Calculated properties

Within r2SCAN, an O atom (bonded to 3 In and 1 Zn; 3.42 Å from the defect) at an O vacancy (charge +2; the missing O was bonded to 3 In; nearest metals In at 2.1 Å, In at 2.5 Å, In at 2.8 Å, Zn at 3.0 Å and Zn at 3.3 Å) in amorphous indium-zinc oxide (2:1 In:Zn) (remark: not checked against measurements; a learned potential made the glass; includes a lasting rearrangement of the glass; without the cell's charged background, about 0.2 eV higher per unit of positive charge; with the core hole its sign may differ) is found to have an initial-state O 1s core-level shift (CLS) from the mean O binding energy in the defect-free film of -0.17 eV and a ΔEB(O 1s, initial state) with respect to the same site in the defect-free cell of -0.04 eV. An O atom (bonded to 2 In and 2 Zn; 2.58 Å from the defect) at interstitial H (charge -1; as H on metal; nearest metals Zn at 1.6 Å, Zn at 1.9 Å, In at 2.0 Å, Zn at 2.2 Å and In at 3.4 Å) in amorphous mixed oxide of indium, gallium and zinc in the atomic proportions 5:1:6 was studied in r2SCAN (remark: not checked against measurements; a learned potential made the glass; usually not the lowest form at this charge; without the cell's charged background, about 0.2 eV higher per unit of positive charge; with the core hole its sign may differ), where its initial-state O 1s core-level shift (CLS) from the mean O binding energy in the defect-free film equals -0.51 eV and its ΔEB(O 1s, initial state) with respect to the same site in the defect-free cell equals -0.05 eV.